At the PBEsol on rescaled r²SCAN geometries level, the Ru-S complex formed by replacing two Mo atoms with one Ru and one S in molybdenum (Mo) in Im-3m, no. 229 (108-site supercell, 3.00 Å apart on lattice sites 2.73 Å apart, no shared host neighbours) (remark: the same calculation in r2SCAN missed its lab check on indium's pairs in Cu and Ag) shows a binding energy (positive for attraction) of 0.326 eV.